Within transition-state theory on r2SCAN+rVV10, TiBr4 adsorbed on amorphous Si₃N₄ surface with 4.3 NH₂ nm⁻² and 4.3 NH nm⁻² (1.16 nm² cell) (remark: not checked against measurements; includes a surface proton's move; one patch of a glass that a learned potential made; the slab has a lower form) is found to have an Arrhenius parameter E_a of molecular desorption at 250 °C of 1.65 eV, a log10 A (s⁻¹), molecular desorption, 250 °C of 17.7, a 150 °C rate constant for desorption as the intact molecule, as log10(k/s⁻¹) of -1.9, a 250 °C rate constant for desorption as the intact molecule, as log10(k/s⁻¹) of 1.9, a 350 °C rate constant for desorption as the intact molecule, as log10(k/s⁻¹) of 4.4 and a 450 °C rate constant for desorption as the intact molecule, as log10(k/s⁻¹) of 6.2. SiH3Cl adsorbed on dried amorphous SiO2, with strained, exposed Si and 1.4 free OH per nm² (1.45 nm² cell) was studied in transition-state theory on r2SCAN+rVV10 (remark: not checked against measurements; one patch of a glass that a learned potential made; the slab has a lower form), where its Arrhenius parameter E_a of molecular desorption at 250 °C equals 0.37 eV, its log10 A (s⁻¹), molecular desorption, 250 °C equals 15.7, its 150 °C rate constant for desorption as the intact molecule, as log10(k/s⁻¹) equals 11.3, its 250 °C rate constant for desorption as the intact molecule, as log10(k/s⁻¹) equals 12.1, its 350 °C rate constant for desorption as the intact molecule, as log10(k/s⁻¹) equals 12.7 and its 450 °C rate constant for desorption as the intact molecule, as log10(k/s⁻¹) equals 13.1. Within transition-state theory on rev-vdW-DF2//r2SCAN+rVV10, bis(cyclopentadienyl)ruthenium adsorbed on a full inhibitor layer of ethanol (bound by EtOH → C2H5O* + ½ H2; 5.7 per nm²), less one molecule per cell, on clean ruthenium (0001) surface (1.57 nm² cell) (remark: not checked against measurements; with estimated vibrations) is found to have an Arrhenius parameter E_a of molecular desorption at 250 °C of 0.43 eV, a 150 °C rate constant for desorption as the intact molecule, as log10(k/s⁻¹) of 11.1, a 250 °C rate constant for desorption as the intact molecule, as log10(k/s⁻¹) of 12.1 and a 350 °C rate constant for desorption as the intact molecule, as log10(k/s⁻¹) of 12.8. (cyclopentadienyl)trimethoxohafnium adsorbed on TiN(111) with a full monolayer of O at the next-layer N lattice sites and 1/3 ML H bonded to O (0.93 nm² cell) was studied in transition-state theory on r2SCAN+rVV10 (remark: not checked against measurements; crowded by its periodic images), where its Arrhenius parameter E_a of molecular desorption at 250 °C equals 1.64 eV, its log10 A (s⁻¹), molecular desorption, 250 °C equals 22.0, its 150 °C rate constant for desorption as the intact molecule, as log10(k/s⁻¹) equals 2.5, its 250 °C rate constant for desorption as the intact molecule, as log10(k/s⁻¹) equals 6.2, its 350 °C rate constant for desorption as the intact molecule, as log10(k/s⁻¹) equals 8.8 and its 450 °C rate constant for desorption as the intact molecule, as log10(k/s⁻¹) equals 10.6. Within transition-state theory on r2SCAN+rVV10, tetrakis(dimethylamido)hafnium adsorbed on a full inhibitor layer of aniline (bound by aniline → C6H6N* + ½ H2; 2.0 per nm²) on clean tungsten (110) surface (1.48 nm² cell) (remark: not checked against measurements; its electronic state is in doubt; with estimated vibrations) is found to have an Arrhenius parameter E_a of molecular desorption at 250 °C of 0.90 eV, a log10 A (s⁻¹), molecular desorption, 250 °C of 19.1, a 150 °C rate constant for desorption as the intact molecule, as log10(k/s⁻¹) of 8.4, a 250 °C rate constant for desorption as the intact molecule, as log10(k/s⁻¹) of 10.4 and a 350 °C rate constant for desorption as the intact molecule, as log10(k/s⁻¹) of 11.8.